Simulation summary

We ran HSE on trigonal Ta3Nb2C2N3 [P3m1, #156] and found that its near-Fermi-level density of states (DOS, window half-width ≈ 0.4 eV) is 0.362 states/eV per atom. We ran r²SCAN on a (11-20) slab of hexagonal SrCuSb [P6_3/mmc, #194] (film thickness 4.5 Å) and found that its γ_surf is 0.79 J/m².